First-principles data

Q: What does optB88-vdW//rev-vdW-DF2 give for the reaction Ti(CH3NCH2)* → Ti* + CH3NCH2* on Si-terminated C54-TiSi2(111) (remark: the same calculation in rev-vdW-DF2 missed its lab check; the saddle has no imaginary mode on a rigid slab; an earlier saddle may be higher)?
A: The activation energy from the adsorbed reactant is 0.86 eV.

Task: estimate the optB88-vdW//rev-vdW-DF2 result for surface decomposition of CH3CHCH2* to CH3CHCH* + H* on the Si termination of NbSi2(10-12) (remark: the same calculation in rev-vdW-DF2 missed its lab check).
Answer: activation energy from the adsorbed reactant 0.85 eV and transition-state energy referenced to the vapour-phase reactant -0.19 eV

Task: estimate the r2SCAN+rVV10//rev-vdW-DF2 result for the loss of one H atom from adsorbed CH2N to the Mo(110) surface, leaving HCN* and H* (remark: the same calculation in rev-vdW-DF2 missed its lab check).
Answer: activation energy from the adsorbed reactant 0.31 eV

Task: estimate the r2SCAN+rVV10//rev-vdW-DF2 result for the reaction RuCp(CO)* → Ru(CO)* + (Cp)* on Ru(0001) (remark: the same calculation in rev-vdW-DF2 missed its lab check; close to its periodic image, so may depend on the cell's size; DFT didn't follow the whole path).
Answer: activation energy from the adsorbed reactant 0.71 eV

Q: What does r2SCAN+rVV10//rev-vdW-DF2 give for the reaction Ti(C6H6)* → Ti(cyclo[CCHCHCHCHCH])* + H* on Al-terminated Al3Ti(110) (remark: the same calculation in rev-vdW-DF2 missed its lab check)?
A: The activation energy from the adsorbed reactant is 1.86 eV.

Q: What does rev-vdW-DF2 give for the surface dissociation step Al(CH3)2Cl* + * → Al(CH3)2* + Cl* on Al/Ir-terminated IrAl(110) (remark: this method missed its lab check)?
A: The activation energy from the adsorbed reactant is 0.51 eV and the transition-state energy referenced to the vapour-phase reactant is -1.41 eV.

Task: estimate the r2SCAN+rVV10//rev-vdW-DF2 result for the reaction HCl* → Cl* + H* on Al-terminated γ-TiAl(110) (remark: the same calculation in rev-vdW-DF2 missed its lab check; the slab's lower magnetic state isn't used).
Answer: activation energy from the adsorbed reactant 0.07 eV and transition-state energy referenced to the vapour-phase reactant -0.17 eV

Q: What does rev-vdW-DF2 give for conversion of the ring species cyclo[C(CHCH)CHCHCHCH]* to cyclo[C(CCH)CHCHCHCH]* with release of H* onto Al/Co-terminated CoAl(110) (remark: this method missed its lab check)?
A: The activation energy from the adsorbed reactant is 0.70 eV.